Mn-doped Σ9 (221)[1$\bar{1}$0] symmetric tilt grain boundary of fcc Ir, solute concentration at the boundary of 1 atom/0.89 nm²
functional: PBEsol
remark: the same calculation in r2SCAN missed its lab check
ΔE$_{seg}$ for the most stable segregation site, bulk Ir substitutional reference (negative = attractive): -0.07 eV

Cl at the coincidence interface of Ir(111) with TiN(001), one solute atom per 1.02 nm², matched at 16:11 surface cells, rotated by 4.3°, TiN strained by 3.6% and 0.3%
functional: RPBE
remark: not checked against measurements; an idealized interface, with no sites tried inside the TiN
ΔE$_{seg}$ for the most stable segregation site, bulk Ir substitutional reference (negative = attractive): -2.23 eV